Formula; Space group; System; Theory; Remark; Defect formation energy at mid-gap [eV]
Mg(NH₃)₂Cl₂; C2/m; Mn-on-Mg substitution, in equilibrium with the host's decomposition products; r2SCAN+rVV10 with HSE06 band edges; The perfect crystal gains by a distortion that a defect or a carrier set off in another calculation, so it is probably unstable at 0 K, and these numbers are for the undistorted form; 0.12
Ba₃(AsO₄)₂; R3̄m; La-on-Ba substitution, 3a site, fractional coordinates 0, 0, 0, growth limit where the defect forms most readily; r2SCAN with HSE06 band edges; -; 0.23